DFT results

Task: estimate the r2SCAN+rVV10 result for HfCl4 adsorbed on a full inhibitor layer of (dimethylamino)trimethylsilane (bound by SiMe3(NMe2) + H* → SiC3H9* + C2H7N; 2.5 per nm²) on α-cristobalite SiO2(101) with 4.9 single silanols per nm² (1.63 nm² cell) (remark: not checked against measurements).
Answer: E_ads of the molecule (negative = bound) -0.38 eV

Task: estimate the ωB97M-V//r2SCAN+rVV10 result for the reaction [C2H3O2]* + HfCp(OMe)3 → OMe* + [C2H3O2]Hf(C5H5)(OMe)2* (HfCp(OMe)3 = (cyclopentadienyl)trimethoxohafnium) at a full inhibitor layer of acetic acid (bound by AcOH + OH* → C2H3O2* + H2O; 6.7 per nm²), less one molecule per cell, on amorphous HfO2 with 6.7 OH per nm² (1.19 nm² cell) (remark: not checked against measurements; a higher saddle may lie on the way; an unconfirmed saddle; one patch of a glass that a learned potential made).
Answer: apparent barrier (transition state vs. separated reactants) 0.13 eV and activation barrier relative to the adsorbed state 1.19 eV

Q: What does transition-state theory on r2SCAN+rVV10 give for the reaction MoCl5 → MoCl4* + Cl* at a full inhibitor layer of diethyl disulfide (bound by Et2S2 → 2 C2H5S*; 2.8 per nm²) on clean (100) surface of TiN (1.78 nm² supercell, gas pressure 10 Pa) (remark: not checked against measurements; from a constrained structure, not a true saddle; its electronic state is in doubt; the adsorbed precursor is ionized, so this holds only at about one per cell; the top may be a constrained point on the way into the layer; with estimated vibrations)?
A: The activation energy of the reaction from the adsorbed state, from the local Arrhenius slope at 400 °C is 0.57 eV, the log10(A / s⁻¹) for the reaction from the adsorbed state at 400 °C is 12.2, the log10 k_fwd (k_fwd in s⁻¹, adsorbed reactant) at 400 °C is 7.9 and the log10(forward TOF / s⁻¹) at 400 °C, without the back reaction is 4.1.

Q: What does r2SCAN+rVV10 give for the reaction TaCl5 → TaCl4* + Cl* at a full inhibitor layer of butanethiol (bound by BuSH → C4H9S* + ½ H2; 6.1 per nm²) on bare (110) face of tungsten (lateral cell area: 1.48 nm²) (remark: not checked against measurements; the inhibitors move aside, over an unknown barrier)?
A: The reaction energy to the adsorbed products, relative to the separated reactants is 1.57 eV.